PBEsol gives a neutral Mn-on-Fe antisite defect (next to 3 Co, 6 Fe and 3 Mn) in MnFe<sub>4</sub>Co (space group P3m1) (54-atom host supercell) a DOS near E<sub>F</sub> (about ±0.4 eV) of 1.344 states/eV per atom.

optB88-vdW predicts that the (11-20) surface of Mg2InN (space group R-3m) (6.4 Å film) has a work function Φ of 3.46 eV.

HISS gives the (10-11) surface of Cu<sub>2</sub>SnP<sub>2</sub> (space group P-3m1) (t<sub>film</sub> = 11.8 Å) a DOS near E<sub>F</sub> (about ±0.2 eV) of 0.294 states/eV per atom.

r2SCAN gives Hf<sub>3</sub>Pt<sub>2</sub>Ag<sub>3</sub> (space group P-62m) an incompressibility of 140 GPa.

TM predicts that a neutral Nb monovacancy in Ba<sub>2</sub>BiNbO<sub>6</sub> (space group I4/m) (40-site supercell, all Δμ = 0 relative to the elemental phases) (remark: doubtful: it includes the strain energy of another functional's geometry) has a defect formation energy of 10.42 eV.

PBEsol predicts that HfVCo<sub>4</sub> (space group F-43m) has a DOS near E<sub>F</sub> (about ±0.4 eV) of 1.613 states/eV per atom, an electron spin polarization in an energy window around E<sub>F</sub> of -11.97 % and a maximum local spin moment of 0.436 μB.

HSE06 gives LaRu<sub>2</sub>Si<sub>2</sub>N (space group I4/mmm) a DOS near E<sub>F</sub> (about ±0.4 eV) of 0.172 states/eV per atom, a Voigt–Reuss–Hill shear modulus of 70.64 GPa, a Hill Young's modulus E<sub>H</sub> of 188.4 GPa, an elastic stiffness coefficient c<sub>11</sub> of 273.4 GPa, an elastic stiffness coefficient c<sub>12</sub> of 129.8 GPa and an elastic stiffness coefficient c<sub>13</sub> of 154.5 GPa.

r2SCAN predicts that ordered In<sub>0.2</sub>Ga<sub>0.4</sub>Al<sub>0.4</sub>N (space group I4mm) has a computed smallest direct gap of 2.318 eV.

OFR2 gives ordered NbW<sub>0.5</sub>Mo<sub>1.5</sub> (space group Cmmm) a DOS near E<sub>F</sub> (about ±0.4 eV) of 0.549 states/eV per atom.

r2SCAN gives a neutral Au interstitial in Au2Zn3Sn2 (space group P63/mmc) (42-atom cell) (remark: doubtful: a label or description may not fit the structure that was computed) a DOS near E<sub>F</sub> (about ±0.4 eV) of 0.300 states/eV per atom.

HSE06 gives substitutional C on the Ge site in ilmenite-type MgGeO<sub>3</sub> (space group R-3) (1/8 substitution) (remark: doubtful: it includes the strain energy of another functional's geometry) a substitution energy of 3.53 eV.

HSE06 predicts that the (11-20) surface of ordered Mg<sub>0.5</sub>Cd<sub>0.5</sub>S (space group R3m) (t<sub>film</sub> = 10.2 Å) has an average nearest-neighbor distance of 2.440 angstrom, a z<sub>max</sub> − z<sub>min</sub> of the slab's atomic positions of 8.630 angstrom and a shortest interatomic distance of 2.352 angstrom.

r2SCAN gives a neutral Ag-on-Mg antisite (12-fold site) in BaMg6Ag4 (space group P-6m2) (33-atom cell) a DOS near E<sub>F</sub> (about ±0.4 eV) of 0.501 states/eV per atom.

MACE-MPA-0 (machine-learned potential) gives the (010) surface of ordered Hf<sub>0.5</sub>Ti<sub>0.5</sub>NbO<sub>4</sub> (space group Cmm2) (t<sub>film</sub> = 10.1 Å) a surface energy per unit area of 0.72 J m⁻².

optPBE-vdW gives substitutional Au on the Co site in FeCoHfSi<sub>2</sub> (space group I-4m2) (1/5 substitution) (remark: doubtful: it includes the strain energy of another functional's geometry) a substitution energy of 1.79 eV.

PET-OMat-S+D3(BJ) (machine-learned potential) gives substitutional La on the Sr site (site 1 of 2) in Ba<sub>7</sub>Sr<sub>4</sub>Ca (space group P-3m1) (1/16 substitution) a substitution energy of 0.66 eV.

HSE06 predicts that a neutral Pt-on-Ag antisite defect in Zr<sub>4</sub>PtAg (space group P4/mmm) (24-site supercell, all Δμ = 0 relative to the elemental phases) (remark: doubtful: it includes the strain energy of another functional's geometry) has a defect formation energy of -1.93 eV.

LDA gives Ru<sub>2</sub>CoNi<sub>2</sub>Al<sub>5</sub> (space group P4mm) a DOS near E<sub>F</sub> (about ±0.2 eV) of 0.395 states/eV per atom.

HSE06 predicts that a neutral N monovacancy in GaN (space group P4<sub>2</sub>/mnm) (32-atom cell, Ga-rich growth conditions) (remark: doubtful: it includes the strain energy of another functional's geometry) has a defect formation energy of 3.24 eV.

AM05 predicts that a neutral La monovacancy (15-fold site) in La<sub>3</sub>GaO (space group C2/m) (30-atom host supercell) has a DOS near E<sub>F</sub> (about ±0.4 eV) of 0.992 states/eV per atom.

r2SCAN predicts that HfTiMoCo (space group F-43m) has a DOS near E<sub>F</sub> (about ±0.4 eV) of 0.878 states/eV per atom.

HSE06 gives substitutional Se on the B site (site 4 of 4) in W<sub>3</sub>CrB<sub>4</sub> (space group P1) (1/16 substitution) a DOS near E<sub>F</sub> (about ±0.4 eV) of 0.322 states/eV per atom.

AM05 gives V4MoSn (space group Amm2) (remark: doubtful: it includes the strain energy of another functional's geometry) an E<sub>form</sub> of -0.05 eV per atom.

HSE06 predicts that AgAlSTe (space group Cc) has an average volume per atom of 25.7 Å³ per atom.

vdW-DF3-opt2 gives Au<sub>2</sub>In<sub>3</sub> (space group P-3m1) an E<sub>form</sub> of -0.15 eV per atom.

LDA predicts that a neutral Cu vacancy in Cu2SiSe4 (space group I-42m) (35-atom cell, from the pure elements) (remark: doubtful: it includes the strain energy of another functional's geometry) has a defect formation energy of 1.48 eV.

rev-vdW-DF2 predicts that substitutional vanadium on the Hf site in HfZr<sub>2</sub>Cu (space group P4/mmm) (1/8 substitution) has a DOS near E<sub>F</sub> (about ±0.4 eV) of 0.941 states/eV per atom.

mBEEF gives a neutral Ti monovacancy (11-fold site) in Ti<sub>6</sub>AuAs<sub>2</sub> (space group P31m) (27-site supercell, all Δμ = 0 relative to the elemental phases) (remark: doubtful: it includes the strain energy of another functional's geometry) a defect formation energy of 1.92 eV.

PBEsol+DMFT predicts that Nb substituting for Pt in L12 Fe3Pt (space group Pm-3m) (1 in 8) has a largest local d moment surviving at long times in the paramagnet of 1.809 μB and a largest instantaneous d-shell magnetic moment of 2.414 μB.

WC gives Sc<sub>5</sub>RuAu<sub>4</sub> (space group P4/mmm) a DOS near E<sub>F</sub> (about ±0.4 eV) of 0.732 states/eV per atom.

PBEsol gives Zn<sub>3</sub>TlInSe<sub>6</sub> (space group R3) an average volume per atom of 25.1 Å³ per atom.

r2SCAN+D3(BJ)-ATM predicts that In<sub>3</sub>Ga<sub>3</sub>PAs<sub>5</sub> (space group Cm) has an E<sub>form</sub> of -0.38 eV per atom.